Calculations on CdH4O2Br2 (C2/m) (using the MgH4O2Br2 cell parameters) with HSE06 hybrid DFT yield a calculated band gap of 4.71 eV. With HSE06 hybrid DFT, we obtain for Mg4ZnO5 (I4/mmm) a calculated band gap of 4.64 eV.